r2SCAN with spin-orbit coupling gives rhombohedral Bi₂SnTe₄ (space group R-3m) an E_inv (r2SCAN, negative for inverted bands) of -0.14 eV.
r2SCAN with spin-orbit coupling predicts that tetragonal LiCaBi (space group P4/nmm) has an E_inv (r2SCAN, negative for inverted bands) of 0.75 eV.